Calculated properties

When a surface Al atom (bonded to 3 N, and to N of the adsorbate; level with the adsorbate-free surface's top heavy atom; one of 2 alike) beside intact adsorbed SiMe2(NMe2)2 on clean AlN(10-10) slab (surface coverage 1.08 nm⁻²) is calculated with r²SCAN+rVV10 (remark: at best metastable, as a reacted form is lower), the d_min(Al–N) is 1.80 Å, the longest Al–N bond length is 1.89 Å and the Al(surface)-N(adsorbate) bond distance is 2.12 Å.